Q: What does r2SCAN give for monoclinic CsPbInBr$_4$Cl$_2$ (C2, #5)?
A: The electron effective mass m* is 1.08 mₑ.

Q: What does MACE-MPA-0 (machine-learned potential) give for a neutral Sb-on-Y antisite defect (Sb$_{\mathrm{Y}}$) (next to 3 As and 3 Te) in rhombohedral Y$_8$SbAs$_3$Te$_4$ (R-3m, #166) (32-atom supercell, elemental reference states)?
A: The E$_{form}$ is 3.37 eV.

Q: What does PET-OMat-S (machine-learned potential) give for Na3LiAu4Br8 (R-3m)?
A: The average volume per atom is 33.9 Å3/atom.

Task: estimate the r2SCAN+SOC result for the (110) surface of LiPdH (P4/mmm) (15.6 Å film).
Answer: DOS within ~0.2 eV of E$_F$ 0.142 states/eV per atom

Q: What does HISS give for the (010) surface of InAl3P4 (Cm) (5.9 Å film) (remark: doubtful: it includes the strain energy of another functional's geometry)?
A: The E$_{surf}$ is 0.95 J/m².

Task: estimate the r2SCAN-L result for a neutral Na vacancy in Na2UF6 (P321) (27-atom cell, from the pure elements) (remark: doubtful: it includes the strain energy of another functional's geometry).
Answer: E$_{form}$ 3.53 eV

Task: estimate the PBEsol result for the (010) face of orthorhombic LuB$_2$C (Pbam, #55) (slab thickness = 13.5 Å).
Answer: E$_{surf}$ 3.35 J/m²

Q: What does r2SCAN give for Mg substituting for Mn in MnFeCo3Ni3 (Pmmm) (1 in 4)?
A: The substitution energy E$_{sub}$ is 0.86 eV.

Task: estimate the HSE06 result for a neutral Ir-on-Zn antisite defect (Ir$_{\mathrm{Zn}}$) in tetragonal Sc$_3$Ir$_2$Zn (P4/mmm, #123) (periodic cell with 24 atoms).
Answer: DOS within ~0.4 eV of E$_F$ 0.269 states/eV per atom

Task: estimate the DD-RSH-CAM result for rhombohedral LiNiF$_3$ (R-3, #148).
Answer: calculated largest energy gap near the Fermi level 10.62 eV, calculated gap between the highest occupied and lowest unoccupied levels 10.62 eV and largest atomic spin magnetic moment 1.861 μB

Task: estimate the PBEsol result for F on the O site (F$_{\mathrm{O}}$) in orthorhombic lead dioxide (PbO$_2$) (Pnnm, #58) (on 1 of 16 sublattice sites).
Answer: cell parameter a 5.017 Å, cell length b 5.019 Å, unit cell dimension c 3.443 Å, average distance from the dopant site to its 3 nearest neighbors 2.345 Å and lattice volume change on a per-atom basis 1.866 %

Q: What does r2SCAN+D3(BJ) give for rhombohedral SrTl$_2$O$_2$ (R-3m, #166)?
A: The average volume per atom is 20.6 Å3/atom.

Task: estimate the OFR2 result for Au on the Zn site (Au$_{\mathrm{Zn}}$) (next to 6 Cu, 2 Pd and 4 Zn) in monoclinic PdCu$_5$Zn$_6$ (C2/m, #12) (on 1 of 18 sublattice sites) (remark: doubtful: it includes the strain energy of another functional's geometry).
Answer: substitution energy E$_{sub}$ 0.12 eV

Task: estimate the r2SCAN+D3(BJ) result for a neutral missing Pt atom (Va$_{\mathrm{Pt}}$) (site 2 of 4) in trigonal VPt$_4$SSe$_9$ (P3m1, #156) (periodic cell with 45 atoms).
Answer: DOS within ~0.4 eV of E$_F$ 0.400 states/eV per atom, degree of spin polarisation around E$_F$ 31.96 %, total magnetic moment per cell 5.532 μB and largest atomic spin magnetic moment 1.752 μB

Task: estimate the LDA result for the (100) face of tetragonal ordered HgSe$_{0.2}$Te$_{0.8}$ (I-4, #82) (slab thickness = 20.3 Å) (remark: doubtful: it includes the strain energy of another functional's geometry).
Answer: E$_{surf}$ 0.41 J/m²

Q: What does r2SCAN give for the (010) face of orthorhombic Ag$_3$GaAl$_2$ (Pmmn, #59) (slab thickness = 13.1 Å)?
A: The electron work function is 4.13 eV.